PET-OMAD-S (machine-learned potential) gives orthorhombic PbF$_{2}$ a G$_{VRH}$ of 14.69 GPa, a modulus of elasticity (Hill average) of 39.88 GPa, a relative energy (fluorite-type polymorph taken as zero) of 12.36 meV atom⁻¹, a Poisson's ratio (Voigt–Reuss–Hill average) of 0.357, a polycrystalline P-wave velocity of 2.772 km s⁻¹ and a polycrystalline shear wave velocity of 1.306 km s⁻¹. As measured, PbF2 (fluorite, Fm-3m) has a Poisson's ratio of 0.333 (single crystal, 300 K, Hill average of single-crystal constants, ultrasonic pulse), a longitudinal speed of sound of 3.431 km/s (300 K, Hill average of single-crystal elastic constants, ultrasonic pulse) and a transverse speed of sound of 1.7 km/s (298 K, Hill average of single-crystal elastic constants, resonance). As measured, PbF2 (phase not stated) has a shear modulus of 22.4 GPa and a Young's modulus of 59.8 GPa. PET-OMat-S (machine-learned potential) gives Pt$_{5}$Li intermetallic [P4/mmm, #123] a G$_{VRH}$ of 49.37 GPa, a modulus of elasticity (Hill average) of 130.2 GPa, a single-crystal elastic constant C11 of 284.7 GPa, a single-crystal elastic constant C12 of 63.11 GPa, a single-crystal elastic constant C13 of 93.72 GPa and a single-crystal elastic constant C33 of 111.3 GPa. MACE-MPA-0 (machine-learned potential) gives TaW$_{2}$N$_{3}$ (tantalum tungsten nitride) [P4/mmm, #123] a G$_{VRH}$ of 76.48 GPa, a modulus of elasticity (Hill average) of 208.5 GPa, a single-crystal elastic constant C11 of 430.9 GPa, a single-crystal elastic constant C12 of 169.1 GPa, a single-crystal elastic constant C13 of 153.1 GPa and a single-crystal elastic constant C33 of 474.4 GPa. MACE-MPA-0+D3(BJ) (machine-learned potential) gives ordered MoS$_{0.5}$SeTe$_{0.5}$ [R3m, #160] a G$_{VRH}$ of 28.99 GPa, a modulus of elasticity (Hill average) of 74.66 GPa, a single-crystal elastic constant C11 of 171.3 GPa, a single-crystal elastic constant C12 of 35.40 GPa, a single-crystal elastic constant C13 of 27.34 GPa and a single-crystal elastic constant C33 of 63.72 GPa. DFT (PBEsol) predicts that K$_{2}$YSbTe$_{4}$ [P2/m, #10] has a G$_{VRH}$ of 17.22 GPa, a modulus of elasticity (Hill average) of 43.22 GPa, a Poisson's ratio (Voigt–Reuss–Hill average) of 0.255, a polycrystalline P-wave velocity of 3.303 km s⁻¹ and a polycrystalline shear wave velocity of 1.894 km s⁻¹. SevenNet-0 (machine-learned potential) gives TiMoAgAl intermetallic [Pmmm, #47] (remark: doubtful: it relaxed to a cell whose proportions differ from the given one's by over 8%) a G$_{VRH}$ of 32.34 GPa, a modulus of elasticity (Hill average) of 89.50 GPa, a Poisson's ratio (Voigt–Reuss–Hill average) of 0.384, a polycrystalline P-wave velocity of 4.827 km s⁻¹, a polycrystalline shear wave velocity of 2.098 km s⁻¹ and a Debye temperature from elastic wave velocities of 281.5 K. PET-OMat-S (machine-learned potential) predicts that Mg4IrPtSi2 [P-6m2] has a G$_{VRH}$ of 67.95 GPa, a modulus of elasticity (Hill average) of 166.2 GPa, a single-crystal elastic constant C11 of 232.9 GPa, a single-crystal elastic constant C12 of 93.03 GPa, a single-crystal elastic constant C13 of 40.33 GPa and a single-crystal elastic constant C33 of 136.5 GPa. DFT (PBEsol) gives ordered Sr$_{0.5}$Ca$_{0.5}$WO$_{4}$ [I$\bar{4}$, #82] a G$_{VRH}$ of 32.50 GPa, a modulus of elasticity (Hill average) of 85.32 GPa, a largest normal-mode wavenumber at the simulation cell's Brillouin-zone center of 913.3 cm^-1, a mixing enthalpy with respect to I41/a SrWO$_{4}$ and I41/a CaWO$_{4}$ of 7.642 meV atom⁻¹, a Poisson's ratio (Voigt–Reuss–Hill average) of 0.312 and a polycrystalline P-wave velocity of 4.336 km s⁻¹. DFT (r2SCAN) gives Cs$_{2}$Bi$_{2}$O$_{5}$ (cesium bismuth oxide) [P1, #1] a G$_{VRH}$ of 12.49 GPa, a modulus of elasticity (Hill average) of 32.46 GPa, a Poisson's ratio (Voigt–Reuss–Hill average) of 0.299, a polycrystalline P-wave velocity of 2.656 km s⁻¹, a polycrystalline shear wave velocity of 1.422 km s⁻¹ and a Debye temperature from elastic wave velocities of 166.7 K. PET-OMAD-S (machine-learned potential) predicts that SrMgZn$_{2}$Ga intermetallic [Imm2, #44] has a G$_{VRH}$ of 19.97 GPa, a modulus of elasticity (Hill average) of 52.29 GPa, a Poisson's ratio (Voigt–Reuss–Hill average) of 0.309, a polycrystalline P-wave velocity of 3.848 km s⁻¹, a polycrystalline shear wave velocity of 2.023 km s⁻¹ and a Debye temperature from elastic wave velocities of 243.1 K. MACE-MPA-0 (machine-learned potential) predicts that ordered Rb$_{0.5}$K$_{0.5}$MgSb [P4mm, #99] has a G$_{VRH}$ of 13.16 GPa, a modulus of elasticity (Hill average) of 32.90 GPa, a single-crystal elastic constant C11 of 47.69 GPa, a single-crystal elastic constant C12 of 9.66 GPa, a single-crystal elastic constant C13 of 13.47 GPa and a single-crystal elastic constant C33 of 31.10 GPa. PET-OMat-S (machine-learned potential) gives Mg2BeZn3Te6 [P3m1] a G$_{VRH}$ of 17.69 GPa, a modulus of elasticity (Hill average) of 46.19 GPa, a single-crystal elastic constant C11 of 65.01 GPa, a single-crystal elastic constant C12 of 26.77 GPa, a single-crystal elastic constant C13 of 23.77 GPa and a single-crystal elastic constant C33 of 79.05 GPa. PET-OMAD-S (machine-learned potential) gives Sc$_{3}$C$_{2}$ (scandium carbide) [R$\bar{3}$c, #167] a G$_{VRH}$ of 73.53 GPa, a modulus of elasticity (Hill average) of 186.2 GPa, a single-crystal elastic constant C11 of 221.9 GPa, a single-crystal elastic constant C12 of 88.94 GPa, a single-crystal elastic constant C13 of 86.12 GPa and a single-crystal elastic constant C33 of 229.6 GPa. DFT (PBEsol) predicts that AgHg$_{2}$GaSe$_{4}$ (silver mercury gallium selenide) [I$\bar{4}$2m, #121] has a G$_{VRH}$ of 16.23 GPa, a modulus of elasticity (Hill average) of 44.37 GPa, a single-crystal elastic constant C11 of 69.38 GPa, a single-crystal elastic constant C12 of 49.70 GPa, a single-crystal elastic constant C13 of 49.16 GPa and a single-crystal elastic constant C33 of 65.86 GPa. vdW-DF3-opt1 gives ordered Ba$_{3}$Sn$_{0.5}$Ge$_{0.5}$O [Fm$\bar{3}$m, #225] a G$_{VRH}$ of 27.92 GPa, a modulus of elasticity (Hill average) of 68.88 GPa, a largest normal-mode wavenumber at the simulation cell's Brillouin-zone center of 308.7 cm^-1, a Poisson's ratio (Voigt–Reuss–Hill average) of 0.234, a polycrystalline P-wave velocity of 3.764 km s⁻¹ and a polycrystalline shear wave velocity of 2.219 km s⁻¹. DFT (PBEsol) gives GaAl3Sb4 [Pm] a G$_{VRH}$ of 28.67 GPa, a modulus of elasticity (Hill average) of 72.94 GPa, a Poisson's ratio (Voigt–Reuss–Hill average) of 0.272, a Vickers hardness predicted by an empirical model of 4.329 GPa and a polycrystalline P-wave velocity of 4.490 km s⁻¹. MACE-MPA-0 (machine-learned potential) gives W$_{2}$MnCo$_{3}$Ga$_{2}$ intermetallic [I4mm, #107] a G$_{VRH}$ of 85.70 GPa, a modulus of elasticity (Hill average) of 224.5 GPa, a largest normal-mode wavenumber at the simulation cell's Brillouin-zone center of 231.0 cm^-1, a Poisson's ratio (Voigt–Reuss–Hill average) of 0.310, a polycrystalline P-wave velocity of 5.050 km s⁻¹ and a polycrystalline shear wave velocity of 2.651 km s⁻¹. PET-MAD-S 1.6 (machine-learned potential) predicts that ScHf4Cu [P4/mmm] has a G$_{VRH}$ of 37.04 GPa, a modulus of elasticity (Hill average) of 96.32 GPa, a single-crystal elastic constant C11 of 138.6 GPa, a single-crystal elastic constant C12 of 27.63 GPa, a single-crystal elastic constant C13 of 70.75 GPa and a single-crystal elastic constant C33 of 109.7 GPa. PET-OMat-S (machine-learned potential) predicts that ScZrTi2P2 [I4mm] has a G$_{VRH}$ of 86.57 GPa, a modulus of elasticity (Hill average) of 213.2 GPa, a single-crystal elastic constant C11 of 206.6 GPa, a single-crystal elastic constant C12 of 106.8 GPa, a single-crystal elastic constant C13 of 73.59 GPa and a single-crystal elastic constant C33 of 271.8 GPa. DFT (r2SCAN) predicts that MgY3O [Pm-3m] has a G$_{VRH}$ of 53.53 GPa, a modulus of elasticity (Hill average) of 129.6 GPa, a single-crystal elastic constant C11 of 133.2 GPa, a single-crystal elastic constant C12 of 45.11 GPa, a single-crystal elastic constant C44 of 60.96 GPa and a Poisson's ratio (Voigt–Reuss–Hill average) of 0.210. PBEsol+D3 predicts that Te$_{2}$As$_{2}$Se [R$\bar{3}$m, #166] has a G$_{VRH}$ of 33.45 GPa, a modulus of elasticity (Hill average) of 83.26 GPa, a single-crystal elastic constant C11 of 114.4 GPa, a single-crystal elastic constant C12 of 26.06 GPa, a single-crystal elastic constant C13 of 38.01 GPa and a single-crystal elastic constant C33 of 66.68 GPa. hybrid DFT (HSE06) gives MoWO$_{3}$ (molybdenum tungsten oxide) [R3c, #161] a G$_{VRH}$ of 193.3 GPa, a modulus of elasticity (Hill average) of 482.7 GPa, a largest normal-mode wavenumber at the simulation cell's Brillouin-zone center of 757.6 cm^-1, a mixing enthalpy with respect to R$\bar{3}$c Mo$_{2}$O$_{3}$ and R$\bar{3}$c W$_{2}$O$_{3}$ of -16.55 meV atom⁻¹, a Poisson's ratio (Voigt–Reuss–Hill average) of 0.248 and a polycrystalline P-wave velocity of 7.406 km s⁻¹. PET-MAD-S 1.6 (machine-learned potential) predicts that GaAl$_{2}$BN$_{4}$ [I$\bar{4}$2m, #121] has a G$_{VRH}$ of 150.7 GPa, a modulus of elasticity (Hill average) of 369.2 GPa, a single-crystal elastic constant C11 of 351.2 GPa, a single-crystal elastic constant C12 of 156.3 GPa, a single-crystal elastic constant C13 of 162.9 GPa and a single-crystal elastic constant C33 of 347.6 GPa. PET-MAD-S 1.6 (machine-learned potential) gives Cd$_{2}$Zr$_{2}$Zn intermetallic [I4/mmm, #139] a G$_{VRH}$ of 32.43 GPa, a modulus of elasticity (Hill average) of 86.17 GPa, a single-crystal elastic constant C11 of 108.6 GPa, a single-crystal elastic constant C12 of 69.16 GPa, a single-crystal elastic constant C13 of 72.70 GPa and a single-crystal elastic constant C33 of 107.0 GPa. r2SCAN+D3(BJ) predicts that ordered PtBr$_{2.5}$Cl$_{0.5}$I [Cm, #8] has a G$_{VRH}$ of 12.84 GPa, a modulus of elasticity (Hill average) of 33.01 GPa, a largest normal-mode wavenumber at the simulation cell's Brillouin-zone center of 264.1 cm^-1, a mixing enthalpy with respect to C2/m PtCl$_{3}$I and C2/m PtBr$_{3}$I of 7.543 meV atom⁻¹ and a Poisson's ratio (Voigt–Reuss–Hill average) of 0.285. DFT (r2SCAN) predicts that RbPSe$_{3}$ [Immm, #71] has a G$_{VRH}$ of 5.02 GPa, a modulus of elasticity (Hill average) of 13.03 GPa, a Poisson's ratio (Voigt–Reuss–Hill average) of 0.298, a polycrystalline P-wave velocity of 2.175 km s⁻¹ and a polycrystalline shear wave velocity of 1.165 km s⁻¹. PET-MAD-S 1.6 (machine-learned potential) predicts that InGaScAsS$_{3}$ [Cm, #8] has a G$_{VRH}$ of 13.04 GPa, a modulus of elasticity (Hill average) of 34.11 GPa, a largest normal-mode wavenumber at the simulation cell's Brillouin-zone center of 406.2 cm^-1, a Poisson's ratio (Voigt–Reuss–Hill average) of 0.308, a polycrystalline P-wave velocity of 3.603 km s⁻¹ and a polycrystalline shear wave velocity of 1.898 km s⁻¹. PET-OMAD-S (machine-learned potential) gives LaPtGa$_{3}$ intermetallic [I4mm, #107] a G$_{VRH}$ of 29.63 GPa, a modulus of elasticity (Hill average) of 80.16 GPa, a single-crystal elastic constant C11 of 119.9 GPa, a single-crystal elastic constant C12 of 67.50 GPa, a single-crystal elastic constant C13 of 75.57 GPa and a single-crystal elastic constant C33 of 145.9 GPa. N12 predicts that FrCs$_{3}$Cl$_{4}$ (francium cesium chloride) [Cmmm, #65] has a G$_{VRH}$ of 6.28 GPa, a modulus of elasticity (Hill average) of 16.02 GPa, a Poisson's ratio (Voigt–Reuss–Hill average) of 0.276, a polycrystalline P-wave velocity of 2.365 km s⁻¹ and a polycrystalline shear wave velocity of 1.315 km s⁻¹. DFT (r2SCAN) predicts that SrCaAgBi intermetallic [F$\bar{4}$3m, #216] has a G$_{VRH}$ of 21.58 GPa, a modulus of elasticity (Hill average) of 54.25 GPa, a single-crystal elastic constant C11 of 74.92 GPa, a single-crystal elastic constant C12 of 18.36 GPa, a single-crystal elastic constant C44 of 17.99 GPa and a Poisson's ratio (Voigt–Reuss–Hill average) of 0.257. PET-OMat-S (machine-learned potential) gives MoAu$_{3}$ intermetallic [P6$_{3}$/mmc, #194] a G$_{VRH}$ of 36.60 GPa, a modulus of elasticity (Hill average) of 101.7 GPa, a single-crystal elastic constant C11 of 177.5 GPa, a single-crystal elastic constant C12 of 137.2 GPa, a single-crystal elastic constant C13 of 125.2 GPa and a single-crystal elastic constant C33 of 273.4 GPa. DFT (PBEsol) gives ScInS$_{2}$ (scandium indium sulfide) [R3m, #160] a G$_{VRH}$ of 29.34 GPa, a modulus of elasticity (Hill average) of 74.16 GPa, a single-crystal elastic constant C11 of 92.39 GPa, a single-crystal elastic constant C12 of 28.69 GPa, a single-crystal elastic constant C13 of 28.44 GPa and a single-crystal elastic constant C33 of 117.4 GPa.